DFT results

crystal	system	functional	remark	result
SiMe3(NHSiMe3) adsorbed on bare Si0.5Ge0.5(100), with buckled dimers (p(2×2))	adsorbed without dissociation, 0.82/nm²	r2SCAN+rVV10	this method missed its lab check; one random arrangement of the alloy	binding energy to the surface (negative if bound) -1.04 eV
SiI4* on Si-terminated tetragonal MoSi2(112) precovered with 7.3 Si*/nm²	simulation cell of 1.24 nm² in the surface plane	optB88-vdW//rev-vdW-DF2	the same calculation in rev-vdW-DF2 missed its lab check on clean surfaces; the search may have missed a lower arrangement of the layer	ΔE_ads (negative for stable adsorption) -1.02 eV
SiF2I2 adsorbed on Si-terminated NbSi2(10-12)	-	RPBE//rev-vdW-DF2	the same calculation in rev-vdW-DF2 missed its lab check	ΔE_ads (negative for stable adsorption) 0.30 eV; ΔEf [HF(g)/SiH4(g)/HI(g)/H2(g) reference] -3.07 eV
H2S adsorbate on the clean (10-10) surface of ruthenium	adsorbed without dissociation, 1.09/nm²	rev-vdW-DF2	the same calculation in r2SCAN+rVV10 missed its lab check; at best metastable, as a reacted form is lower in r2SCAN+rVV10	binding energy to the surface (negative if bound) -1.45 eV
Mo(C6H6)2 on the (110) surface of molybdenum precovered with 11.4 oxygen atoms per nm²	simulation cell of 1.75 nm² in the surface plane	rev-vdW-DF2	this method missed its lab check on clean surfaces; includes a transfer of charge that depends on the cell, and is probably overstated; the layer has a lower arrangement that the search missed	ΔE_ads (negative for stable adsorption) -1.84 eV
AlCl3 adsorbed at a fluorinated α-Al2O3(0001) surface carrying 5.1 singly coordinated and 5.1 bridging F atoms per nm²	adsorbed without dissociation, 0.73/nm²	rev-vdW-DF2//r2SCAN+rVV10	not checked against measurements; counts from the monomer, though the vapour can be largely dimers	binding energy to the surface (negative if bound) -1.35 eV
acetic acid adsorbed on α-cristobalite SiO2(101) with 2.4 OSiMe3 and 2.4 OH per nm²	adsorbed without dissociation, 0.61/nm²	ωB97M-V//r2SCAN+rVV10	not checked against measurements; distant slab atoms move, so it may depend on the cell's size; one of several forms of this termination; at best metastable, as a reacted form is lower in r2SCAN+rVV10	binding energy to the surface (negative if bound) -0.83 eV
HCl/β-Si3N4(0001) adsorption system with site densities of 6.0 per nm² for OH and 6.0 per nm² for NH	adsorbed without dissociation, 0.67/nm²	r2SCAN+rVV10	not checked against measurements; the surface is metastable, as it has a lower form	binding energy to the surface (negative if bound) -0.36 eV